HSE06 hybrid DFT run on Ag3NSeO3 (space group R3c) finished: calculated E_gap = 2.04 eV
r²SCAN+rVV10 run on Na4TeO5 (space group P-1) finished: compression modulus = 70 GPa
r2SCAN meta-GGA run on titanium monoaluminide (space group C2/m) (remark: the magnetic order is undecided) finished: largest site-resolved magnetic moment = 0.47 μ_B, magnetic polarization J = 0.00 T, unsigned degree of spin polarisation at E_F = 0.00 %, energy of the lowest non-ferromagnetic order relative to the ferromagnetic state = -1 meV per magnetic atom
r²SCAN+rVV10 run on Si3SbBr (space group P3m1) finished: V/N = 26.3 A^3/atom
r2SCAN meta-GGA run on WV2Ti (space group Fm-3m) finished: shear modulus G = 64 GPa, elastic modulus (E) = 170 GPa
r2SCAN meta-GGA run on neodymium hexaboride (space group Pm-3m) (remark: 4f moments left out) finished: magnetization M = 0.00 Bohr magnetons per atom
r2SCAN meta-GGA run on TlSbO3 (space group Fd-3m) finished: magnetization M = 0.00 Bohr magnetons per atom
r2SCAN meta-GGA run on Be2GeSi7O18 (space group P1) finished: E_f = -2.85 eV atom⁻¹
learned potential, on a structure that it relaxed and DFT didn't run on Mn3Co12Ir17B (space group P3m1), (0001) surface, slab: large finished: MLIP adsorption energy of H2O at the MLIP-relaxed geometry, without DFT relaxation = -0.61 eV, MLIP adsorption energy of NH3 at the MLIP-relaxed geometry, without DFT relaxation = -1.08 eV, E_ads(H2O) − E_ads(NH3) (MLIP energies, MLIP-relaxed geometry, no DFT relaxation) = 0.47 eV
r²SCAN+U run on W4Bi11LuTe4O42 (space group P1) finished: V/N = 13.3 A^3/atom
r²SCAN+U run on Mo7WEr8O24 (space group P1) finished: E_f = -2.98 eV atom⁻¹
r2SCAN meta-GGA run on Mo3LiB8 (space group C2/m), (20-1) surface finished: E_vac − E_F = 4.37 eV
r2SCAN meta-GGA run on TaW2Mo5Ge4Si12 (space group P4/mmm) finished: E_f = -0.32 eV atom⁻¹
r2SCAN meta-GGA run on TaTiB2 (space group Amm2), hydrogen at an interstitial site (H_i) (remark: in a cell of 16 atoms) finished: H–host binding energy for a single guest atom = 0.08 eV, relaxation volume of one H interstitial = 1.6 Å³
r²SCAN+rVV10 run on tetragonal TlInTe2 (space group I4/mcm) finished: ρ = 7.27 g/cc, signed distance to the hull of all other phases (positive above) = -78 meV atom⁻¹, cohesion energy = 2.98 eV atom⁻¹
r2SCAN meta-GGA run on Zr3Ge2O10 (space group I41/a), (001) surface finished: surface formation energy = 1.20 J/m^2
r²SCAN+U+rVV10 run on Cu9O10 (space group P-1) finished: calculated E_gap = 0.00 eV
r2SCAN meta-GGA run on Ga5Y4Ba (space group Cmcm), element: Y finished: mean screening shift of the Y 3d5/2 core level = 0.12 eV
DFT (PBEsol) run on MoVTiN3 (space group R3), (11-20) surface finished: surface formation energy = 3.13 J/m^2
r²SCAN0 run on Sc5CdLu5SiO18 (space group P1) finished: calculated E_gap = 5.66 eV
r²SCAN+rVV10 run on Cs9SbTe3 (space group Pm-3m), neutral Cs vacancy, Cs-rich finished: formation enthalpy = 0.50 eV
r2SCAN meta-GGA run on Au2Ta9 (space group I4/mmm), (110) surface finished: E_vac − E_F = 4.70 eV
QSGW run on copper vanadium selenide (space group P-43m) finished: E_g^dir (QSGW) = 2.04 eV
r2SCAN meta-GGA run on ZrVSi (space group P4/nmm) finished: ρ = 5.78 g/cc, signed distance to the hull of all other phases (positive above) = -68 meV atom⁻¹, cohesion energy = 5.82 eV atom⁻¹, density of states at the Fermi level = 0.43 per eV per atom